DFT results

[r2SCAN meta-GGA] ordered LiMg0.5Cd1.5ScTe4 (C2) (remark: doubtful: it includes the strain energy of another functional's geometry): LiCd2ScTe4–LiMg2ScTe4 mixing energy (I-42m endmembers as reference) = 0.223 meV atom⁻¹